Simulation summary

Formula  Case  Theory  Remark  Result
reaction MoF5* + BH2* → MoF4* + BH2F* on Mo(110) precovered with 23.2 B per nm²  surface cell area 1.12 nm²  harmonic transition-state theory on optB88-vdW//rev-vdW-DF2  the same calculation in rev-vdW-DF2 missed its lab check on clean surfaces' barriers; an adsorbed state may be short-lived; a ligand has nearly left the adsorbed molecule; a bond is so stretched that an adsorbate may be little more than its pieces; the barrier may be too low, as DFT didn't follow the whole path; only an estimate, as no saddle converged; further bonds break past the saddle  log10 of the backward rate constant in site⁻¹ s⁻¹ at 300 °C and unit coverages -5.4
reaction CuI* + Al* → AlI* + Cu* on Cu(111)  -  harmonic transition-state theory on RPBE//rev-vdW-DF2  close to its periodic image, so may depend on the cell's size  log10 of the backward rate constant in site⁻¹ s⁻¹ at 300 °C and unit coverages 7.5
splitting of CCH2CH2CCCHCHC* into CCH2CH2C* and CCHCHC* on the (111) face of iridium with preadsorbed oxygen at 5.8 × 10¹⁴ cm⁻²  surface cell area 1.03 nm²  harmonic transition-state theory on rev-vdW-DF2  this method missed its lab check on clean surfaces' barriers; the barrier may be too high, as the path starts above the reactants' lowest state; the layer rearranges into a higher form than its reference, and a lower one may exist  log10 of the backward rate constant in site⁻¹ s⁻¹ at 300 °C and unit coverages -0.8
Co(CO)3* → Co(CO)2* + CO* on Co(0001)  -  harmonic transition-state theory on r²SCAN+rVV10//rev-vdW-DF2  the same calculation in rev-vdW-DF2 missed its lab check on barriers; the program warned about an electronic state  log10 of the backward rate constant in site⁻¹ s⁻¹ at 300 °C and unit coverages 11.1
reaction Cu(Cp)* → Cu* + (Cp)* on Al-terminated θ-CuAl2(001)  -  harmonic transition-state theory on RPBE//rev-vdW-DF2  the surface itself rearranges; the saddle has no imaginary mode on a rigid slab  log10 of the backward rate constant in site⁻¹ s⁻¹ at 300 °C and unit coverages 9.9
the reaction cyclo[CCHCHCHCH]* → cyclo[CCCHCHCH]* + H* on Si-terminated TaSi2(10-12)  -  harmonic transition-state theory on optB88-vdW//rev-vdW-DF2  the same calculation in rev-vdW-DF2 missed its lab check on barriers; the surface itself rearranges  log10 of the backward rate constant in site⁻¹ s⁻¹ at 300 °C and unit coverages 4.0
surface reaction AlFI_ads → AlF_ads + I_ads on RhAl(110), Al/Rh termination  -  harmonic transition-state theory on r²SCAN+rVV10//rev-vdW-DF2  the same calculation in rev-vdW-DF2 missed its lab check on barriers; DFT didn't follow the whole path  log10 of the backward rate constant in site⁻¹ s⁻¹ at 300 °C and unit coverages 6.3
surface reaction CH2OH_ads → CH2_ads + OH_ads at the Si/Ti-terminated (0001) surface of Ti5Si3  -  harmonic transition-state theory on optB88-vdW//rev-vdW-DF2  the same calculation in rev-vdW-DF2 missed its lab check on barriers; its magnetic state may differ from rev-vdW-DF2's; the program warned about an electronic state  log10 of the backward rate constant in site⁻¹ s⁻¹ at 300 °C and unit coverages -7.4
the reaction SiH3CH3* → SiH2CH3* + H* on Si-terminated C49-TiSi2(021) (axes a < c < b)  -  harmonic transition-state theory on RPBE//rev-vdW-DF2  DFT didn't follow the whole path  log10 of the backward rate constant in site⁻¹ s⁻¹ at 300 °C and unit coverages 2.6; log10 of the fraction of gas-phase collisions with the surface that lead to reaction at 300 °C -7.9
cleavage of hydrogen from surface-bound SiHCl, with SiCl and H both staying adsorbed, on tetragonal MoSi2(112) terminated by silicon  -  harmonic transition-state theory on optB88-vdW//rev-vdW-DF2  the same calculation in rev-vdW-DF2 missed its lab check on barriers; the surface itself rearranges; the barrier may be too low, as DFT didn't follow the whole path  log10 of the backward rate constant in site⁻¹ s⁻¹ at 300 °C and unit coverages 6.8
dissociation of adsorbed SiH2F into SiHF* and H* on Si-terminated NbSi2(10-12)  -  harmonic transition-state theory on rev-vdW-DF2  this method missed its lab check on barriers; the surface itself rearranges; further bonds break past the saddle  log10 of the backward rate constant in site⁻¹ s⁻¹ at 300 °C and unit coverages 8.7
the reaction SiI3N(C(CH3)(NCH3))(CH3)* → Me-amd* + SiI3* on Sc/Si-terminated ScSi(010) (axes c < a < b)  Me-amd: N,N'-dimethylacetamidinate  harmonic transition-state theory on RPBE//rev-vdW-DF2  the program warned about an electronic state; it probably has a faster way to split; only an estimate, as no saddle converged; a reactant or product has no intact minimum  log10 of the backward rate constant in site⁻¹ s⁻¹ at 300 °C and unit coverages -13.7